First-principles data

- product complex (PC) for the silylation ZrF4(g) + SiH4(g) → Zr(SiH3)F3(g) + HF(g), singlet: ωB97M-V//ωB97X-D3(BJ) (remark: not checked against measurements) enthalpy at 298 K with respect to the infinitely separated reactants 186.5 kJ mol⁻¹
- pre-reaction complex in the gas-phase reaction of HfCl4 with Si(OCH3)(OSiH3)3 to give Hf(OSi(OSiH3)3)Cl3 and CH3Cl, singlet; second reactant: a molecular model of a methoxy group; surface modeled: silica: ωB97M-V//ωB97X-D3(BJ) (remark: not checked against measurements) enthalpy at 298 K with respect to the infinitely separated reactants -104.0 kJ mol⁻¹
- the reactant complex of the gas-phase reaction Si(CH3)3(OCH3) + Si(O)(OSiH3)3 → Si(CH2)(CH3)2(OCH3) + Si(OH)(OSiH3)3, doublet; second reactant: a molecular model of a non-bridging oxygen, which is an Si-O radical; surface modeled: silica: r2SCAN-D4//ωB97X-D3(BJ) (remark: not checked against measurements) enthalpy at 298 K with respect to the infinitely separated reactants -47.3 kJ mol⁻¹
- the reactant complex of the gas-phase reaction Al(CH3CH(CH3)O)(CH3)2 + Si(NH2)4 → Al(NHSi(NH2)3)(CH3CH(CH3)O)(CH3) + CH4, singlet; second reactant: a molecular model of an amino group; surface modeled: silicon nitride: PW6B95-D3(BJ)//ωB97X-D3(BJ) (remark: not checked against measurements) enthalpy at 298 K with respect to the infinitely separated reactants -115.2 kJ mol⁻¹
- reactant-side complex (gas-phase protolysis, BBr3 + CH3OH → BBr2OCH3 + HBr), singlet: PW6B95-D3(BJ)//ωB97X-D3(BJ) (remark: not checked against measurements) enthalpy at 298 K with respect to the infinitely separated reactants -50.9 kJ mol⁻¹
- reactant complex of the gas-phase reaction Al(CH3CH(CH3)O)(CH3)2 + Si(NH2)4 → Al(NHSi(NH2)3)(CH3)2 + CH3CH(CH3)OH, singlet; second reactant: a molecular model of an amino group; surface modeled: silicon nitride: PBE0-D3(BJ)//ωB97X-D3(BJ) (remark: not checked against measurements) enthalpy at 298 K with respect to the infinitely separated reactants -120.4 kJ mol⁻¹
- reactant complex of the gas-phase reaction HfI4 + Si(OH)3(Si(OH)3) → Hf(Si(OH)3)I3 + SiI(OH)3, singlet; second reactant: a molecular model of an oxygen vacancy, which is an Si-Si bond; surface modeled: silica: PW6B95-D3(BJ)//ωB97X-D3(BJ) (remark: not checked against measurements) enthalpy at 298 K with respect to the infinitely separated reactants -132.2 kJ mol⁻¹
- complex of MoClF4 with AlCl2F formed when MoF5 and AlCl3 exchange ligands in the gas phase, doublet: PW6B95-D3(BJ)//ωB97X-D3(BJ) (ωB97X-V for some structures) (remark: not checked against measurements) enthalpy at 298 K with respect to the infinitely separated reactants -180.4 kJ mol⁻¹
- reactant complex of the gas-phase ligand exchange Nb((CH3)3CN)(N(CH3)2)3 + AlCl3 → Nb((CH3)3CN)(N(CH3)2)2Cl + Al(N(CH3)2)Cl2, singlet: r2SCAN-D4//ωB97X-D3(BJ) (remark: not checked against measurements) enthalpy at 298 K with respect to the infinitely separated reactants -194.4 kJ mol⁻¹
- reactant complex of the gas-phase reaction Hf(CH3)2Cp2 + Si(OH)(CH3)(OSiH3)2 → Hf(OSi(CH3)(OSiH3)2)(CH3)Cp2 + CH4, singlet; second reactant: a molecular model of a silanol beside a methyl; surface modeled: a low-k organosilicate: PBE0-D3(BJ)//ωB97X-D3(BJ) (remark: not checked against measurements) enthalpy at 298 K with respect to the infinitely separated reactants -30.5 kJ mol⁻¹
- intermediate of the gas-phase reaction Hf(N(CH3)2)3Cp + cyclo[OSiH2OSiH2] → Hf(OSiH2OSiH2N(CH3)2)(N(CH3)2)2Cp, singlet, with both the old and the new bonds; second reactant: a molecular model of a siloxane ring of two Si; surface modeled: silica: PW6B95-D3(BJ)//ωB97X-D3(BJ) (remark: not checked against measurements) enthalpy at 298 K with respect to the infinitely separated reactants -123.4 kJ mol⁻¹
- reactant-side complex (gas-phase protolysis, SnCl4 + CH3OH → Sn(CH3O)Cl3 + HCl), singlet: PBE0-D3(BJ)//ωB97X-D3(BJ) (remark: not checked against measurements) enthalpy at 298 K with respect to the infinitely separated reactants -35.9 kJ mol⁻¹
- intermediate of the gas-phase ligand exchange Ru(EtCp)(dmpd) + Al(CH3)3 → Ru(EtCp)(CH3) + Al(dmpd)(CH3)2, singlet, with both the old and the new bonds; dmpd: 2,4-dimethylpentadienyl: PBE0-D3(BJ)//ωB97X-D3(BJ) (remark: not checked against measurements) enthalpy at 298 K with respect to the infinitely separated reactants -7.3 kJ mol⁻¹
- complex formed between MoCl5 and Si(CH3)(OSiH3)3 in the gas phase before they react to yield Mo(CH3)Cl4 and SiCl(OSiH3)3, doublet; second reactant: a molecular model of a methyl; surface modeled: a low-k organosilicate: PW6B95-D3(BJ)//ωB97X-D3(BJ) (remark: not checked against measurements) enthalpy at 298 K with respect to the infinitely separated reactants -46.0 kJ mol⁻¹
- the product complex of the gas-phase protolysis IrCp(CO)2 + N2H4 → Ir(NH2NH)(CO)2 + CpH, singlet: r2SCAN-D4//ωB97X-D3(BJ) (remark: not checked against measurements) enthalpy at 298 K with respect to the infinitely separated reactants 46.8 kJ mol⁻¹
- the reactant complex of the gas-phase protolysis TiF4 + CH3CH(CH3)OH → Ti(CH3CH(CH3)O)F3 + HF, singlet: ωB97M-V//ωB97X-D3(BJ) (remark: not checked against measurements) enthalpy at 298 K with respect to the infinitely separated reactants -64.4 kJ mol⁻¹